First-principles data

r2SCAN+rVV10 run on bare TiO₂ anatase (101) surface, C atom (in C4F6; bonded to F and 2 C; one of 2 alike) of reacted hexafluorobutadiene (rearranged), coverage 0.86 × 10¹⁴ cm⁻² (remark: other products may be lower) finished: C–F bond length = 1.32 Å, lower end of the C–C bond-length range = 1.34 Å, largest bonded C–C distance = 1.49 Å, Δz above the uppermost heavy atom of the adsorbate-free surface = 2.1 Å